{"formula": "gas-phase reaction W(CO)5 → W(CO)4 + CO", "xc": "PBE0-D3(BJ)", "d_reactant(W-C), leaving ligand [Å]": 2.040, "total bond order to the leaving ligand (Wiberg-Mayer analysis)": 0.85, "inverse compliance constant of the breaking bond [N/m]": 238, "Bader charge of the leaving ligand in the reactant [e]": -0.28, "electronic dissociation energy to unrelaxed fragments [kJ mol⁻¹]": 222}
{"formula": "gas-phase reaction W(CO)5(NCMe) → W(CO)4(NCMe) + CO", "case": "NCMe: acetonitrile", "xc": "PBE0-D3(BJ)", "d_reactant(W-C), leaving ligand [Å]": 2.039, "total bond order to the leaving ligand (Wiberg-Mayer analysis)": 0.85, "inverse compliance constant of the breaking bond [N/m]": 242, "Bader charge of the leaving ligand in the reactant [e]": -0.30, "electronic dissociation energy to unrelaxed fragments [kJ mol⁻¹]": 219}
{"formula": "gas-phase reaction WPhF5 → WF5 + Ph", "xc": "PBE0-D3(BJ)", "d_reactant(W-C), leaving ligand [Å]": 2.102, "total bond order to the leaving ligand (Wiberg-Mayer analysis)": 0.86, "inverse compliance constant of the breaking bond [N/m]": 253, "Bader charge of the leaving ligand in the reactant [e]": -0.25, "electronic dissociation energy to unrelaxed fragments [kJ mol⁻¹]": 352}
{"formula": "gas-phase reaction WMe5 → WMe4 + Me", "xc": "PBE0-D3(BJ)", "d_reactant(W-C), leaving ligand [Å]": 2.125, "total bond order to the leaving ligand (Wiberg-Mayer analysis)": 0.91, "inverse compliance constant of the breaking bond [N/m]": 211, "Bader charge of the leaving ligand in the reactant [e]": -0.38, "electronic dissociation energy to unrelaxed fragments [kJ mol⁻¹]": 293}
{"formula": "gas-phase reaction W(CO)5(OH2) → W(CO)4(OH2) + CO", "xc": "PBE0-D3(BJ)", "d_reactant(W-C), leaving ligand [Å]": 2.042, "total bond order to the leaving ligand (Wiberg-Mayer analysis)": 0.84, "inverse compliance constant of the breaking bond [N/m]": 231, "Bader charge of the leaving ligand in the reactant [e]": -0.29, "electronic dissociation energy to unrelaxed fragments [kJ mol⁻¹]": 216}
{"formula": "the gas-phase reaction W(CO)3 → W(CO)2 + CO", "xc": "PBE0-D3(BJ)", "d_reactant(W-C), leaving ligand [Å]": 1.894, "total bond order to the leaving ligand (Wiberg-Mayer analysis)": 1.44, "inverse compliance constant of the breaking bond [N/m]": 423, "Bader charge of the leaving ligand in the reactant [e]": -0.40, "electronic dissociation energy to unrelaxed fragments [kJ mol⁻¹]": 309}
{"formula": "the gas-phase reaction W(CO)5(CNMe) → W(CO)5 + CNMe", "case": "CNMe: methyl isocyanide", "xc": "PBE0-D3(BJ)", "d_reactant(W-C), leaving ligand [Å]": 2.102, "total bond order to the leaving ligand (Wiberg-Mayer analysis)": 0.67, "inverse compliance constant of the breaking bond [N/m]": 207, "Bader charge of the leaving ligand in the reactant [e]": -0.09, "electronic dissociation energy to unrelaxed fragments [kJ mol⁻¹]": 235}
{"formula": "the gas-phase reaction W(CO)5(PMe3) → W(CO)4(PMe3) + CO", "xc": "PBE0-D3(BJ)", "d_reactant(W-C), leaving ligand [Å]": 2.035, "total bond order to the leaving ligand (Wiberg-Mayer analysis)": 0.86, "inverse compliance constant of the breaking bond [N/m]": 254, "Bader charge of the leaving ligand in the reactant [e]": -0.32, "electronic dissociation energy to unrelaxed fragments [kJ mol⁻¹]": 232}